## AlInPSb in R3m, neutral phosphorus vacancy, 28-atom host supercell
r²SCAN results
remark: doubtful
cell spin magnetic moment: 0.256 Bohr magnetons
largest single-site spin moment (m_max): 0.023 Bohr magnetons

## BN in I-4m2, C substituting for N, under -2% of biaxial strain in the (001) plane, 1 in 16
rSCAN results
remark: doubtful
cell spin magnetic moment: 0.153 Bohr magnetons
largest single-site spin moment (m_max): 0.019 Bohr magnetons

## Ag4RbCsI6 in Amm2, tellurium at the iodine position (site 4 of 4), 16.7% Te doping
r²SCAN results
cell spin magnetic moment: 1 Bohr magnetons
largest single-site spin moment (m_max): 0.396 Bohr magnetons

## carbon (C), substitutional lithium atom in a sheet, 1 of 32 replaced
PBE results
remark: doubtful: the moment doesn't fit the electron count, so bands are partly filled on this k-mesh
cell spin magnetic moment: 2.556 Bohr magnetons
largest single-site spin moment (m_max): 0.374 Bohr magnetons

## YInV2O8 in I-4, neutral O vacancy (3-fold site), 24-atom cell
PBEsol+U results
cell spin magnetic moment: 2 Bohr magnetons
largest single-site spin moment (m_max): 1.114 Bohr magnetons

## SiS2-type beryllium dichloride, selenium at the chlorine position, 1 of 20 replaced
LDA results
cell spin magnetic moment: 1 Bohr magnetons
largest single-site spin moment (m_max): 0.362 Bohr magnetons

## marcasite-type ruthenium diphosphide, manganese at the ruthenium position, 1 of 8 replaced
PBE results
cell spin magnetic moment: 1 Bohr magnetons
largest single-site spin moment (m_max): 1.008 Bohr magnetons

## SrBa5O6 in C2/m, neutral barium vacancy (site 1 of 3), 24-atom host supercell
AM05 results
cell spin magnetic moment: 2 Bohr magnetons
largest single-site spin moment (m_max): 0.251 Bohr magnetons

## Al2YLaO6 in R32, barium at the lanthanum position, 1 of 4 replaced
PBE results
remark: doubtful
cell spin magnetic moment: 0.108 Bohr magnetons
largest single-site spin moment (m_max): 0.009 Bohr magnetons

## ordered AlP0.5As0.5 in P-4m2, neutral phosphorus vacancy, 32-atom host supercell
PBEsol results
cell spin magnetic moment: 0.983 Bohr magnetons
largest single-site spin moment (m_max): 0.036 Bohr magnetons

## Ga3InCu4O8 in C2/m, neutral antisite copper on the gallium sublattice (site 1 of 2), 32-atom host supercell
HSEsol results
remark: doubtful
cell spin magnetic moment: 2 Bohr magnetons

## KCl in Immm, neutral Cl vacancy, under -1% of biaxial strain in the (110) plane, 32-atom cell
PBEsol results
cell spin magnetic moment: 1 Bohr magnetons
largest single-site spin moment (m_max): 0.016 Bohr magnetons

## Ga3Al4PAs6 in Cm, neutral As-on-Al antisite (site 1 of 4), 42-atom cell
PBEsol+D3(BJ) results
cell spin magnetic moment: 0.001 Bohr magnetons
largest single-site spin moment (m_max): 0.000 Bohr magnetons

## In2PAs in Cm, neutral In vacancy (site 5 of 6), 24-atom cell
PBE results
remark: doubtful
cell spin magnetic moment: 0.345 Bohr magnetons
largest single-site spin moment (m_max): 0.078 Bohr magnetons

## scheelite-type zirconium(IV) silicate, indium at the zirconium position, 25% In doping
RPBE results
cell spin magnetic moment: 1 Bohr magnetons
largest single-site spin moment (m_max): 0.073 Bohr magnetons

## Sn3SiGe5C9 in P31m, bismuth at the tin position, 1 of 6 replaced
PBEsol results
remark: doubtful: the moment doesn't fit the electron count, so bands are partly filled on this k-mesh
cell spin magnetic moment: 0.624 Bohr magnetons
largest single-site spin moment (m_max): 0.090 Bohr magnetons

## rock-salt silver monochloride in Fm-3m, nickel at the silver position, 1 of 16 replaced
PBEsol results
cell spin magnetic moment: 1.064 Bohr magnetons
largest single-site spin moment (m_max): 1.031 Bohr magnetons

## ordered GaTe0.5Se0.5, neutral antisite selenium on the gallium sublattice (next to 1 Ga and 3 Te) in a sheet, 64-atom host supercell
r²SCAN results
cell spin magnetic moment: 1 Bohr magnetons
largest single-site spin moment (m_max): 0.216 Bohr magnetons

## ordered CdS0.75Se0.25 in Pmm2, manganese at the cadmium position (next to 4 S), 1 of 16 replaced
r²SCAN+rVV10 results
cell spin magnetic moment: 5 Bohr magnetons
largest single-site spin moment (m_max): 4.241 Bohr magnetons

## Li3SbS3 in R-3, neutral H interstitial, 28-atom cell
r²SCAN+D4 results
cell spin magnetic moment: 1 Bohr magnetons
largest single-site spin moment (m_max): 0.325 Bohr magnetons

## willemite-II Si3N4 in I-43d, neutral Si vacancy, 28-atom cell
PBEsol results
cell spin magnetic moment: 4 Bohr magnetons
largest single-site spin moment (m_max): 0.435 Bohr magnetons

## Ba2SnTiO6 in Fm-3m, neutral Ti-on-Ba antisite, 30-atom cell
PBE+U results
cell spin magnetic moment: 2 Bohr magnetons
largest single-site spin moment (m_max): 1.070 Bohr magnetons

## Bi3SbS2Te4 in Cm, neutral antisite tellurium on the bismuth sublattice (site 1 of 3), 30-atom host supercell
r²SCAN+D3(BJ) results
remark: doubtful
cell spin magnetic moment: 0.334 Bohr magnetons
largest single-site spin moment (m_max): 0.084 Bohr magnetons

## In4Te2SeS in P3m1, Sb substituting for S, 1 in 4
rev-vdW-DF2 results
remark: doubtful: the moment doesn't fit the electron count, so bands are partly filled on this k-mesh
cell spin magnetic moment: 0.554 Bohr magnetons
largest single-site spin moment (m_max): 0.053 Bohr magnetons

## Al3Ga3PAs5 in P3m1, tin at the arsenic position (site 5 of 5), 6.67% Sn doping
PW91 results
remark: doubtful: the moment doesn't fit the electron count, so bands are partly filled on this k-mesh
cell spin magnetic moment: 0.555 Bohr magnetons
largest single-site spin moment (m_max): 0.073 Bohr magnetons

## ordered In0.5Ga0.5As in P3m1, neutral indium vacancy (site 3 of 3), 36-atom host supercell
LDA results
remark: doubtful: the moment doesn't fit the electron count, so bands are partly filled on this k-mesh
cell spin magnetic moment: 0.596 Bohr magnetons
largest single-site spin moment (m_max): 0.093 Bohr magnetons

## Ge2Si3O10 in C2, Al substituting for Ge, 1 in 4
PBE results
cell spin magnetic moment: 0.995 Bohr magnetons
largest single-site spin moment (m_max): 0.158 Bohr magnetons

## Li2PbMgP2O8 in P-3, N substituting for O (2-fold site), 12.5% N
revPBE+D3(BJ) results
cell spin magnetic moment: 1 Bohr magnetons
largest single-site spin moment (m_max): 0.548 Bohr magnetons

## AlSc2Y2N5 in Cm, lead at the scandium position (site 1 of 2), 16.7% Pb doping
vdW-DF-cx results
cell spin magnetic moment: 1 Bohr magnetons
largest single-site spin moment (m_max): 0.179 Bohr magnetons

## TaVO5 in Pnma, neutral O vacancy (site 1 of 4), 28-atom cell
PBEsol results
remark: doubtful: the moment doesn't fit the electron count, so bands are partly filled on this k-mesh
cell spin magnetic moment: 1.835 Bohr magnetons
largest single-site spin moment (m_max): 1.019 Bohr magnetons

## Al2ScN3 in P-3m1, oxygen at the nitrogen position (next to 1 Al and 4 Sc), 1 of 18 replaced
PBE results
remark: doubtful: the moment doesn't fit the electron count, so bands are partly filled on this k-mesh
cell spin magnetic moment: 0.750 Bohr magnetons
largest single-site spin moment (m_max): 0.051 Bohr magnetons

## scandium orthoaluminate (ScAlO3) in R3c, zirconium at the scandium position, 25% Zr doping
r²SCAN results
cell spin magnetic moment: 0.999 Bohr magnetons
largest single-site spin moment (m_max): 0.484 Bohr magnetons